Zn substituting for Cu (site 2 of 2) in Cu3VS2Te2 (Cmm2) (1 in 12) was studied in DFT-HSE06 (remark: doubtful: it includes the strain energy of another functional's geometry), where its substitution energy equals -0.07 eV.